| crystal | symmetry | functional | D(E) averaged from about 0.4 eV below to about 0.4 eV above EF [states/eV per atom] |
|---|---|---|---|
| NbMo₂Al | P4/mmm, No. 123 | mBEEF | 0.891 |